According to HSE06@PBE, a sheet of Mo2S3Se has an EA of 3.80 eV.
According to HSE03, a 2D form of tin(II) selenide has an EA of 3.27 eV.
At the GGA-PBEsol level, a 2D form of ordered Sn<sub>0.5</sub>Ge<sub>0.5</sub>Te (in-plane ε<sub>xx</sub> = ε<sub>yy</sub> = +1%) (remark: doubtful) shows an EA of 3.30 eV.
At the r²SCAN level, a 2D form of TiSn<sub>2</sub>S<sub>3</sub>Se<sub>3</sub> (remark: doubtful) shows an EA of 6.01 eV.
At the GGA-PBE level, a 2D form of germanium monoselenide shows an EA of 3.39 eV.
According to GGA-PBE, a 2D form of ZrSSe (remark: doubtful) has an EA of 5.09 eV.
At the GGA-PBE level, a 2D form of GeSSe (lattice parameters set to SnSSe values) (remark: doubtful) shows an EA of 6.51 eV.
At the HSE level, a 2D form of Ti<sub>4</sub>N<sub>4</sub>Cl<sub>3</sub>Br (remark: doubtful) shows an EA of 5.54 eV.
At the GGA-PBE level, a 2D form of ordered Mo<sub>0.5</sub>W<sub>0.5</sub>Te<sub>2</sub> shows an EA of 3.52 eV.
According to GGA-PBE, a 2D form of copper indium diselenide has an EA of 4.25 eV.
According to TPSS, a sheet of AuBr has an EA of 3.30 eV.
According to revPBE, a 2D form of indium(I) chloride has an EA of 2.28 eV.